DFT results

ordered MgSe0.5S0.5 (#33) by r2SCAN, harmonic -> lowest optical phonon at Γ (negative if imaginary) by r2SCAN 67 cm⁻¹, highest phonon at Γ without the LO shift by r2SCAN 347 cm⁻¹, lowest phonon among the waves that double the cell (negative if imaginary) by r2SCAN 50 cm⁻¹, most imaginary phonon (negative, or 0 if there is none) by r2SCAN 0 cm⁻¹, top of the phonon spectrum by r2SCAN 401 cm⁻¹, mean phonon frequency by r2SCAN 219 cm⁻¹
Hg3CdTe4 (P-43m), temperature: 300, mass of: Cd, mass: 200.6 by Boltzmann equation in r2SCAN, with Cd's mass set to 200.6 (remark: without scattering by electrons) -> mean lattice thermal conductivity at 300 K by the Boltzmann equation in r2SCAN, with one element's mass changed 0.91 W/(m K), lattice thermal conductivity in its best direction at 300 K by the Boltzmann equation in r2SCAN, with one element's mass changed 0.91 W/(m K), lattice thermal conductivity in its worst direction at 300 K by the Boltzmann equation in r2SCAN, with one element's mass changed 0.91 W/(m K), ratio of the best direction's lattice thermal conductivity to the worst's at 300 K by the Boltzmann equation in r2SCAN, with one element's mass changed 1.00, mean lattice thermal conductivity with one isotope of each element at 300 K by the Boltzmann equation in r2SCAN, with one element's mass changed 0.92 W/(m K), lattice thermal conductivity along a at 300 K by the Boltzmann equation in r2SCAN, with one element's mass changed 0.91 W/(m K)
Mg2GaSbO6 (#146) by DFT-r2SCAN -> static dielectric constant 10.1
Ba2Al3Si(110) surface (#25) by DFT-r2SCAN -> work function 3.00 eV
Al2Te4O11 (#14) by DFT-HSE06 (remark: without LO-TO splitting) -> highest zone-center phonon frequency 866 cm⁻¹
orthorhombic zinc silicon nitride (#33) by Boltzmann equation in r2SCAN+rVV10 -> share of the lattice thermal conductivity that is tunnelling between modes at 300 K by the Boltzmann equation in r2SCAN 0.37 %, ratio of the best direction's lattice thermal conductivity to the worst's at 300 K by the Boltzmann equation in r2SCAN 1.20, lattice thermal conductivity in its worst direction at 300 K by the Boltzmann equation in r2SCAN 53.16 W/(m K), mean width of the phonons, as a share of their frequency, at 300 K by the Boltzmann equation in r2SCAN 0.71 %, mean lattice thermal conductivity at 300 K by the Boltzmann equation in r2SCAN 57.56 W/(m K), mean lattice thermal conductivity in r2SCAN with dispersion forces at 300 K in grains of 20 nm 4.9 W/(m K)
Be2PN3 (Cmc21) by DFT-r2SCAN -> formation energy -1.17 eV per atom
rock-salt YTe (Fm-3m) by DFT-PBEsol -> formation energy -1.38 eV per atom